Crystal & Space group & Case & Theory & Remark & Result \\
\hline
SnRuCa & P4/nmm, No. 129 & (1 0 0) facet, film thickness 13.5 Å & HSE & doubtful: it includes the strain energy of another functional's geometry & surface energy 1.26 J/m2 \\
disilver sulfide & P2$_{1}$2$_{1}$2$_{1}$, No. 19 & (0 0 1) facet, film thickness 3.5 Å & r²SCAN & - & ionization potential 4.61 eV \\
FeAs$_{4}$ & C2/m, No. 12 & (0 0 1) facet, film thickness 4.6 Å & GGA-PBEsol & - & calculated band gap 0.00 eV \\
Co$_{6}$Ti$_{2}$B & Fm-3m, No. 225 & (1 1 1) facet, film thickness 16.7 Å & r²SCAN & doubtful & calculated band gap 0.00 eV \\
KH$_{3}$Cu$_{2}$P$_{2}$O$_{8}$F$_{2}$ & C2/m, No. 12 & neutral phosphorus vacancy, 36-atom simulation cell, with respect to the elemental phases & GGA-PBEsol & doubtful & formation energy 10.05 eV \\
NaSr2Ta3O9 & P-3m1 & neutral Na-on-Ta antisite (site 2 of 2), 30-atom cell & GGA-PBEsol & - & mean outward shift of the defect site's first shell of neighbours 0.135 Å; largest shift of a host atom 0.253 Å \\
Cd$_{4}$Mg$_{2}$SeTe$_{5}$ & Pmm2, No. 25 & neutral cadmium vacancy (site 3 of 4), 24-atom host supercell & r²SCAN & doubtful: the moment doesn't fit the electron count, so bands are partly filled on this k-mesh & net spin moment of the cell 1.216 μB; largest spin moment on one atom 0.276 μB \\
Cd$_{2}$MgSSe$_{2}$ & Immm, No. 71 & - & GGA-PBEsol & - & bulk modulus 74 GPa \\
Sn$_{3}$Mg$_{6}$Ba$_{2}$ & P31m, No. 157 & - & HSE & - & density of states within about 0.4 eV of the Fermi level 0.302 states/eV per atom \\
PtTiSr$_{2}$O$_{6}$ & I4/m, No. 87 & (1 0 0) facet, film thickness 5.5 Å & HISS & doubtful: it includes the strain energy of another functional's geometry & surface energy 1.35 J/m2 \\
TaZn$_{2}$N$_{3}$ & Cmc2$_{1}$, No. 36 & (1 0 0) facet, film thickness 9.7 Å & HSE & - & electron affinity 2.75 eV \\
Ni2AuZn & I-4m2 & (100) surface, 3.7 Å film & GGA-PBEsol & - & work function 4.77 eV \\